Task: estimate the PBEsol result for GaAl3As2Sb2 [Cm].
Answer: calculated band gap 0.41 eV

As measured, bulk IrP2 (arsenopyrite, P21/c) has an optical gap of 1.1 eV (single crystal, 295 K, contains 0.24 wt% Sn and 0.006 wt% Cu, optical absorption).
Task: estimate the rev-vdW-DF2 result for the (010) surface of IrP2 [P21/c] (5.8 Å film).
Answer: calculated band gap 0.58 eV

Q: What does HSE06 give for the (100) surface of Ti2ZnSn [I4/mmm] (8.0 Å film)?
A: The calculated band gap is 0.00 eV.

Q: What does GW (G₀W₀@PBEsol) give for a two-dimensional crystal of Mo2STe3 [C2/m, no. 12] (2L)?
A: The calculated band gap is 1.12 eV.